HSE06+D3(BJ) gives C8H8BrNO2 (space group P21) (+6.75% shear strain between [100] and [010]) (remark: doubtful) an electron effective mass of 4.53 m_e.